LAK run on Hf2Pd in Fd-3m, r2SCAN structure (remark: it has a gap, or nearly one, in some functional, so may be no metal) finished: average carrier speed at the Fermi level = 1.41 ×10⁵ m/s
LAK run on full-Heusler ScNi2In, r2SCAN structure finished: average carrier speed at the Fermi level = 5.23 ×10⁵ m/s
LAK run on Ta2Se3 in P2_1/m, r2SCAN structure, axes b < a < c finished: average carrier speed at the Fermi level = 3.37 ×10⁵ m/s
r²SCAN with spin–orbit coupling run on elemental mercury in R-3m, r2SCAN structure (remark: the lattice has imaginary phonons at 295 K in one or more functionals) finished: average carrier speed at the Fermi level = 14.3 ×10⁵ m/s